ZrNb3C2N2 in P4/mmm, #123 was studied in DFT (PBEsol), where its bulk modulus equals 306 GPa. Pd2Tl3 in P-3m1, #164 was studied in HSE03, where its bulk modulus equals 68 GPa. CaRu2Zn2B in P4/mmm, #123 was studied in HSE06 hybrid DFT, where its bulk modulus equals 115 GPa. Sc3Pd2Au in P4/mmm, #123 was studied in SG4, where its bulk modulus equals 120 GPa.